formula & space group & functional & average volume per atom [Å³ per atom] \\
\hline
Ba2MgAu & R3m & r²SCAN & 43 \\
Ba2AgCu & No. 160 & r²SCAN & 39 \\
Co3PtNi2 & No. 141 & EAM (force field) & 11 \\
Pd5PtGe3 & Amm2 & PBEsol & 15 \\